Calculated properties

At the r2SCAN level, tetragonal Ag4IClBr2 (I-4) shows a lowest zone-center optical phonon frequency (negative if imaginary) of 15.22 cm-1, an average high-frequency dielectric constant of 4.058 and a mean long-wavelength refractive index of 2.014.